DFT results

At the RPBE + a Boltzmann size-effect model level, orthorhombic ZrSi2 (Cmcm) (single-crystalline, specularity parameter p = 0, average over crystal orientations) (remark: not checked against measurements; its bulk resistivity comes from a calculation that missed its lab check) shows an electrical resistivity at T = 295 K for a square cross-section interconnect line with 5 nm width of 78.8 μΩ cm, an electrical resistivity at T = 295 K for a square cross-section interconnect line with 10 nm width of 50.3 μΩ cm, an electrical resistivity at T = 295 K for a square cross-section interconnect line with 20 nm width of 35.7 μΩ cm and an electrical resistivity at T = 295 K for a square cross-section interconnect line with 50 nm width of 27.1 μΩ cm.

At the PBEsol + a Boltzmann size-effect model level, MgNiGe (Pnma) (averaged over orientations, single crystal with fully diffuse surfaces) (remark: not checked against measurements; its bulk resistivity comes from a calculation that missed its lab check) shows an electrical resistivity at T = 295 K for a square cross-section interconnect line with 5 nm width of 52.0 μΩ cm, an electrical resistivity at T = 295 K for a square cross-section interconnect line with 10 nm width of 35.6 μΩ cm, an electrical resistivity at T = 295 K for a square cross-section interconnect line with 20 nm width of 27.2 μΩ cm and an electrical resistivity at T = 295 K for a square cross-section interconnect line with 50 nm width of 22.2 μΩ cm.

At the r2SCAN + a Boltzmann size-effect model level, tetragonal CaCu2Ge2 (I4/mmm) (single-crystalline, (001) top surface, I ∥ [100], specularity parameter p = 0 at all surfaces) (remark: not checked against measurements; its bulk resistivity comes from a calculation that missed its lab check) shows an electrical resistivity at T = 295 K for a square cross-section interconnect line with 5 nm width of 43.1 μΩ cm, an electrical resistivity at T = 295 K for a square cross-section interconnect line with 10 nm width of 27.0 μΩ cm and an electrical resistivity at T = 295 K for a square cross-section interconnect line with 20 nm width of 19.0 μΩ cm.

According to PBEsol + a Boltzmann size-effect model, ε-Cu3Sn (Pmmn) (averaged over orientations, single crystal with fully diffuse surfaces, with the a axis shorter than b) (remark: not checked against measurements; its bulk resistivity comes from a calculation that missed its lab check) has an electrical resistivity at T = 295 K for a square cross-section interconnect line with 5 nm width of 24.8 μΩ cm, an electrical resistivity at T = 295 K for a square cross-section interconnect line with 10 nm width of 15.3 μΩ cm, an electrical resistivity at T = 295 K for a square cross-section interconnect line with 20 nm width of 10.5 μΩ cm and an electrical resistivity at T = 295 K for a square cross-section interconnect line with 50 nm width of 7.63 μΩ cm.

According to r2SCAN + a Boltzmann size-effect model, AuCu3-type LaSn3 ((001)-oriented single crystal, current in the (001) plane at 90° to [100], completely diffuse boundary scattering at the surfaces) (remark: not checked against measurements; its bulk resistivity comes from a calculation that missed its lab check; the lattice has imaginary phonons at 295 K in one or more functionals) has an electrical resistivity at T = 295 K for a square cross-section interconnect line with 5 nm width of 47.0 μΩ cm, an electrical resistivity at T = 295 K for a square cross-section interconnect line with 10 nm width of 36.6 μΩ cm and an electrical resistivity at T = 295 K for a square cross-section interconnect line with 20 nm width of 31.4 μΩ cm.

At the r2SCAN + a Boltzmann size-effect model level, AuCd-type MoPt (single-crystalline, (110) top surface, I ∥ [001], specularity parameter p = 0 at all surfaces) (remark: not checked against measurements; its bulk resistivity comes from a calculation that missed its lab check) shows an electrical resistivity at T = 295 K for a square cross-section interconnect line with 5 nm width of 72.2 μΩ cm, an electrical resistivity at T = 295 K for a square cross-section interconnect line with 10 nm width of 52.7 μΩ cm and an electrical resistivity at T = 295 K for a square cross-section interconnect line with 20 nm width of 42.5 μΩ cm.

At the r2SCAN + a Boltzmann size-effect model level, LiCu2Si (Fm-3m) ((110) top surface, current in that plane and perpendicular to [1-10], single crystal with fully diffuse surfaces) (remark: not checked against measurements; its bulk resistivity comes from a calculation that missed its lab check) shows an electrical resistivity at T = 295 K for a square cross-section interconnect line with 5 nm width of 22.7 μΩ cm, an electrical resistivity at T = 295 K for a square cross-section interconnect line with 10 nm width of 14.3 μΩ cm and an electrical resistivity at T = 295 K for a square cross-section interconnect line with 20 nm width of 9.85 μΩ cm.

According to r2SCAN + a Boltzmann size-effect model, Au3Cd (Pm-3m) ((001) top surface, current along [100], single crystal with fully diffuse surfaces) (remark: not checked against measurements; its bulk resistivity comes from a calculation that missed its lab check) has an electrical resistivity at T = 295 K for a square cross-section interconnect line with 5 nm width of 24.5 μΩ cm, an electrical resistivity at T = 295 K for a square cross-section interconnect line with 10 nm width of 15.1 μΩ cm and an electrical resistivity at T = 295 K for a square cross-section interconnect line with 20 nm width of 10.4 μΩ cm.

According to r2SCAN + a Boltzmann size-effect model, Ta2AlC MAX phase (P63/mmc) ((0001) top surface, current in that plane and perpendicular to [11-20], single crystal with fully diffuse surfaces) (remark: not checked against measurements; its bulk resistivity comes from a calculation that missed its lab check) has an electrical resistivity at T = 295 K for a square cross-section interconnect line with 5 nm width of 26.9 μΩ cm, an electrical resistivity at T = 295 K for a square cross-section interconnect line with 10 nm width of 18.2 μΩ cm and an electrical resistivity at T = 295 K for a square cross-section interconnect line with 20 nm width of 13.7 μΩ cm.

At the RPBE + a Boltzmann size-effect model level, B20 PtAl (P2_13) (single-crystalline, specularity parameter p = 0, average over crystal orientations) (remark: not checked against measurements; its bulk resistivity comes from a calculation that missed its lab check; leaves out conduction by topological surface states) shows an electrical resistivity at T = 295 K for a square cross-section interconnect line with 5 nm width of 91.3 μΩ cm, an electrical resistivity at T = 295 K for a square cross-section interconnect line with 10 nm width of 58.4 μΩ cm, an electrical resistivity at T = 295 K for a square cross-section interconnect line with 20 nm width of 41.3 μΩ cm and an electrical resistivity at T = 295 K for a square cross-section interconnect line with 50 nm width of 31.1 μΩ cm.

At the RPBE + a Boltzmann size-effect model level, cubic Li2PdAl (F-43m) (single-crystalline, specularity parameter p = 0, average over crystal orientations) (remark: not checked against measurements; its bulk resistivity comes from a calculation that missed its lab check) shows an electrical resistivity at T = 295 K for a square cross-section interconnect line with 5 nm width of 24.4 μΩ cm, an electrical resistivity at T = 295 K for a square cross-section interconnect line with 10 nm width of 16.1 μΩ cm, an electrical resistivity at T = 295 K for a square cross-section interconnect line with 20 nm width of 11.9 μΩ cm and an electrical resistivity at T = 295 K for a square cross-section interconnect line with 50 nm width of 9.42 μΩ cm.

According to r2SCAN + a Boltzmann size-effect model, orthorhombic LaPt (Cmcm) ((001)-oriented single crystal, current in the (001) plane at 90° to [100], completely diffuse boundary scattering at the surfaces) (remark: not checked against measurements; its bulk resistivity comes from a calculation that missed its lab check) has an electrical resistivity at T = 295 K for a square cross-section interconnect line with 5 nm width of 59.7 μΩ cm, an electrical resistivity at T = 295 K for a square cross-section interconnect line with 10 nm width of 41.5 μΩ cm and an electrical resistivity at T = 295 K for a square cross-section interconnect line with 20 nm width of 32.7 μΩ cm.

At the PBEsol + a Boltzmann size-effect model level, L12 TiIr3 (Pm-3m) (single-crystalline, specularity parameter p = 0, average over crystal orientations) (remark: not checked against measurements; its bulk resistivity comes from a calculation that missed its lab check) shows an electrical resistivity at T = 295 K for a square cross-section interconnect line with 5 nm width of 26.8 μΩ cm, an electrical resistivity at T = 295 K for a square cross-section interconnect line with 10 nm width of 19.0 μΩ cm, an electrical resistivity at T = 295 K for a square cross-section interconnect line with 20 nm width of 15.0 μΩ cm and an electrical resistivity at T = 295 K for a square cross-section interconnect line with 50 nm width of 12.7 μΩ cm.

At the r2SCAN + a Boltzmann size-effect model level, Heusler Rh2CuSn (Fm-3m) ((111) top surface, current in that plane and perpendicular to [10-1], single crystal with fully diffuse surfaces) (remark: not checked against measurements; its bulk resistivity comes from a calculation that missed its lab check) shows an electrical resistivity at T = 295 K for a square cross-section interconnect line with 5 nm width of 28.9 μΩ cm, an electrical resistivity at T = 295 K for a square cross-section interconnect line with 10 nm width of 17.0 μΩ cm and an electrical resistivity at T = 295 K for a square cross-section interconnect line with 20 nm width of 10.9 μΩ cm.

According to r2SCAN + a Boltzmann size-effect model, YRu2Si2 (I4/mmm) ((001) top surface, current in that plane and perpendicular to [100], single crystal with fully diffuse surfaces) (remark: not checked against measurements; its bulk resistivity comes from a calculation that missed its lab check) has an electrical resistivity at T = 295 K for a square cross-section interconnect line with 5 nm width of 58.6 μΩ cm, an electrical resistivity at T = 295 K for a square cross-section interconnect line with 10 nm width of 37.7 μΩ cm and an electrical resistivity at T = 295 K for a square cross-section interconnect line with 20 nm width of 27.4 μΩ cm.

At the r2SCAN + a Boltzmann size-effect model level, β1-Cu3Al (Fm-3m) ((111) top surface, current in that plane and perpendicular to [10-1], single crystal with fully diffuse surfaces) (remark: not checked against measurements; its bulk resistivity comes from a calculation that missed its lab check; the phonons aren't converged; the lattice has imaginary phonons at 295 K in one or more functionals) shows an electrical resistivity at T = 295 K for a square cross-section interconnect line with 5 nm width of 17.8 μΩ cm, an electrical resistivity at T = 295 K for a square cross-section interconnect line with 10 nm width of 11.0 μΩ cm and an electrical resistivity at T = 295 K for a square cross-section interconnect line with 20 nm width of 7.57 μΩ cm.

At the r2SCAN + a Boltzmann size-effect model level, D022 TaNi3 (single-crystalline, specularity parameter p = 0, average over crystal orientations) (remark: not checked against measurements; its bulk resistivity comes from a calculation that missed its lab check) shows an electrical resistivity at T = 295 K for a square cross-section interconnect line with 5 nm width of 36.7 μΩ cm, an electrical resistivity at T = 295 K for a square cross-section interconnect line with 10 nm width of 23.0 μΩ cm, an electrical resistivity at T = 295 K for a square cross-section interconnect line with 20 nm width of 16.1 μΩ cm and an electrical resistivity at T = 295 K for a square cross-section interconnect line with 50 nm width of 12.0 μΩ cm.

At the r2SCAN + a Boltzmann size-effect model level, rock-salt HfN (Fm-3m) ((111) top surface, current in that plane and perpendicular to [10-1], single crystal with fully diffuse surfaces) (remark: not checked against measurements; its bulk resistivity comes from a calculation that missed its lab check) shows an electrical resistivity at T = 295 K for a square cross-section interconnect line with 5 nm width of 28.5 μΩ cm, an electrical resistivity at T = 295 K for a square cross-section interconnect line with 10 nm width of 21.5 μΩ cm and an electrical resistivity at T = 295 K for a square cross-section interconnect line with 20 nm width of 18.2 μΩ cm.

At the r2SCAN + a Boltzmann size-effect model level, hexagonal ReB2 (P63/mmc) ((11-20) top surface, current in that plane and perpendicular to [1-100], single crystal with fully diffuse surfaces) (remark: not checked against measurements; its bulk resistivity comes from a calculation that missed its lab check) shows an electrical resistivity at T = 295 K for a square cross-section interconnect line with 5 nm width of 7.31 μΩ cm, an electrical resistivity at T = 295 K for a square cross-section interconnect line with 10 nm width of 5.08 μΩ cm and an electrical resistivity at T = 295 K for a square cross-section interconnect line with 20 nm width of 3.94 μΩ cm.

According to r2SCAN + a Boltzmann size-effect model, D022 Al3Hf (Al3Ti-type (D0_22) monocrystal with (001) top facet, current flow along [100], zero surface specularity) (remark: not checked against measurements; its bulk resistivity comes from a calculation that missed its lab check) has an electrical resistivity at T = 295 K for a square cross-section interconnect line with 5 nm width of 44.3 μΩ cm, an electrical resistivity at T = 295 K for a square cross-section interconnect line with 10 nm width of 26.8 μΩ cm and an electrical resistivity at T = 295 K for a square cross-section interconnect line with 20 nm width of 17.7 μΩ cm.

According to r2SCAN + a Boltzmann size-effect model, CaF2-type CoSi2 (single-crystalline, specularity parameter p = 0, average over crystal orientations) (remark: not checked against measurements; its bulk resistivity comes from a calculation that missed its lab check) has an electrical resistivity at T = 295 K for a square cross-section interconnect line with 5 nm width of 27.1 μΩ cm, an electrical resistivity at T = 295 K for a square cross-section interconnect line with 10 nm width of 17.8 μΩ cm, an electrical resistivity at T = 295 K for a square cross-section interconnect line with 20 nm width of 13.1 μΩ cm and an electrical resistivity at T = 295 K for a square cross-section interconnect line with 50 nm width of 10.4 μΩ cm.

According to r2SCAN + a Boltzmann size-effect model, L10 PtZn (P4/mmm) ((100) top surface, current along [010], single crystal with fully diffuse surfaces) (remark: not checked against measurements; its bulk resistivity comes from a calculation that missed its lab check) has an electrical resistivity at T = 295 K for a square cross-section interconnect line with 5 nm width of 35.5 μΩ cm, an electrical resistivity at T = 295 K for a square cross-section interconnect line with 10 nm width of 20.0 μΩ cm and an electrical resistivity at T = 295 K for a square cross-section interconnect line with 20 nm width of 11.9 μΩ cm.

According to r2SCAN + a Boltzmann size-effect model, tetragonal YRh2Si2 (I4/mmm) (single-crystalline, (100) top surface, I ∥ [010], specularity parameter p = 0 at all surfaces) (remark: not checked against measurements; its bulk resistivity comes from a calculation that missed its lab check) has an electrical resistivity at T = 295 K for a square cross-section interconnect line with 5 nm width of 70.5 μΩ cm, an electrical resistivity at T = 295 K for a square cross-section interconnect line with 10 nm width of 48.4 μΩ cm and an electrical resistivity at T = 295 K for a square cross-section interconnect line with 20 nm width of 36.7 μΩ cm.

At the r2SCAN + a Boltzmann size-effect model level, D022 Al3Ti (D0_22 structure, (111) single crystal, in-plane transport perpendicular to [1-10], fully diffuse surface scattering (p = 0)) (remark: not checked against measurements; its bulk resistivity comes from a calculation that missed its lab check) shows an electrical resistivity at T = 295 K for a square cross-section interconnect line with 5 nm width of 38.3 μΩ cm, an electrical resistivity at T = 295 K for a square cross-section interconnect line with 10 nm width of 24.1 μΩ cm and an electrical resistivity at T = 295 K for a square cross-section interconnect line with 20 nm width of 16.9 μΩ cm.